DFT results

beta-manganese pyrovanadate(0 1 0) surface, 12.8 Å thin film
functional: DFT-LDA
surface energy σ: 0.94 J m-2

Cr3LiO8 (space group Pnnm), magnesium atom occupying a lithium lattice site, 1 out of 4
functional: GGA-PBEsol
remark: not the ground state
calculated E_gap (HOMO-LUMO): 0.000 eV

ordered ZrGe0.5Si1.5N4 (space group Pm)
functional: GGA-PBE
remark: doubtful
CBM effective mass: 0.89 m0

ordered LiZnAs0.5P0.5 (space group P-4m2)
functional: GGA-PBE
remark: doubtful
average electronic part of the relative permittivity: 11.33
mean long-wavelength refractive index: 3.365

CuPt-ordered GaP0.5As0.5(11-20) surface, 5.9 Å thin film
functional: GGA-PBEsol
E_vac − E_CBM: 4.98 eV

AgCu(11-20) surface (space group R-3m), 9.6 Å thin film
functional: EAM (force field)
surface energy σ: 1.27 J m-2

Hf3La4O12 (space group R-3)
functional: MACE-MPA-0 (machine-learned potential)
bulk modulus: 146 GPa

Ag5Na3Se4 (space group P-43m)
functional: HSE03
remark: doubtful: it includes the strain energy of another functional's geometry
formation energy referenced to the Fm-3m phases of Na2Se and Ag2Se: -13.72 meV per atom

Mo2W5(1 1 0) surface (space group C2/m), 8.6 Å thin film
functional: GGA-PBEsol
avg. NN distance r_NN: 2.608 Å
geometric slab thickness excluding atomic radii: 7.619 Å
minimum distance between any two atoms: 2.503 Å

CdPbSSe(11-20) surface (space group R3m), 8.2 Å thin film
functional: vdW-DF-C09
ionization potential: 4.96 eV

S4TaW (space group P-6m2), vanadium atom occupying a tantalum lattice site, 1 out of 4
functional: PBE+D3(BJ)
electronic DOS in a window of about ±0.4 eV centered on the Fermi energy: 0.312 states/eV per atom
DOS spin polarization near E_F: -6.59 %
net μ_spin per cell: 1.539 μB
highest spin moment of any atom: 0.840 μB

AlAsGaN(11-20) surface (space group P3m1), 3.6 Å thin film
functional: GGA-PBE
calculated bandgap: 2.28 eV